First-principles data

[r2SCAN+rVV10] fluorinated wz-ZnO(10-10), 11.9 F nm⁻², ligand transfer F* + Al(C2H5)3 → C2H5* + AlF(C2H5)2, which hands C2H5 to a top Zn atom (originally bonded to 4 F and 1 O), 1.34 nm² cell (remark: the surface is metastable, as it has a lower form): carbon-zinc distance in the transition-state geometry, for the bond that forms = 1.96 Å, aluminum-fluorine distance in the transition-state geometry, for the bond that forms = 1.74 Å, aluminum-carbon distance in the transition-state geometry, for the bond that breaks = 2.76 Å, F-Zn distance at the transition state, a bond that the reaction breaks, shorter of two = 1.96 Å, F-Zn interatomic distance at the saddle point, longer of two bonds the reaction breaks = 2.84 Å, lower limit of the imaginary vibrational frequency at the transition state = 50 cm^-1